Computed values

r2SCAN run on ScPtSi in Pnma, (100) surface finished: surface energy γ = 1.77 J/m^2
r2SCAN run on NaCa2LaF8(213) surface in I4/mmm, #139 finished: surface energy γ = 0.60 J/m^2
r2SCAN run on NiSb2O6 in P42/mnm, (101) surface finished: surface energy γ = 1.58 J/m^2
r2SCAN run on RbSr2BiO5(011) surface in Immm, #71, another cut (remark: may be polar) finished: surface energy γ = 0.96 J/m^2
r2SCAN run on scheelite-type KTcO4(001) surface finished: surface energy γ = 0.20 J/m^2
r2SCAN run on Na2ZnSi2O6(110) surface in C2/c, #15 finished: surface energy γ = 0.88 J/m^2
r²SCAN+rVV10 run on HfGeO3(0001) surface in R-3, #148 finished: surface energy γ = 0.13 J/m^2
r2SCAN run on Nb13Pd3(013) surface in Amm2, #38 finished: surface energy γ = 2.32 J/m^2